With transition-state theory on ωB97M-V//r2SCAN+rVV10, we obtain for the reaction N-H* + Ru(C6H6)(chd) → N-Ru(C6H6)(chd·H)* (Ru(C6H6)(chd) = (benzene)(1,3-cyclohexadiene)ruthenium) on AlN(0001) with three NH2 and one NH3 per four surface Al atoms (1.00 nm² cell, gas at 10 Pa) (remark: r2SCAN+rVV10 missed its lab check on sticking probabilities; a lower path may exist; includes a surface proton's move; the polar slab has an unscreened field; the product can fall back, so it assumes a further step that takes 1 s) a log10 of the net rate per site in s⁻¹ at 150 °C, ignoring competing reactions of -24.8, a log10 of the net rate per site in s⁻¹ at 250 °C, ignoring competing reactions of -22.7, a log10 of the net rate per site in s⁻¹ at 350 °C, ignoring competing reactions of -21.5 and a log10 of the net rate per site in s⁻¹ at 450 °C, ignoring competing reactions of -20.6.
With r2SCAN-D4/SMD//B3LYP-D4, we obtain for aqueous-phase scission of the silicon–oxygen bond in Si(OSiH3)(OH)2-OSiH3 (a molecular model for SiO2) by the F⁻ ion (3 further explicit waters, etchant at 1 mol/L, associative path) (remark: this method missed its lab check; the change with temperature is unreliable) a decadic logarithm of the Eyring–Polanyi rate per bond in s⁻¹ at 80 °C with etchant at 1 mol dm⁻³ of 2.9.
With r2SCAN, we obtain for F at the coincidence interface of Rh(111) with Ti(0001) (one solute atom per 1.00 nm², matched at 16:13 surface cells, rotated by 13.9°, Ti strained by 1.6% and 1.6%) (remark: this method missed its lab check; an idealized interface, with no sites tried inside the Ti; a lower structure may exist; the conductor would break within itself first) a change in ideal work of separation per segregant atom, Rice-Wang thermodynamic model, segregant on the Ti fracture surface (negative if embrittling) of -2.19 eV and a change in work of separation per area for cleavage that leaves the solute on titanium of -0.35 J/m².
Calculations on gaseous FeBr(CO)2 (name: bromodicarbonyliron) with PBE0-D3(BJ)//ωB97X-D3(BJ) (remark: not checked against measurements) yield a VDE of the anion of 2.57 eV.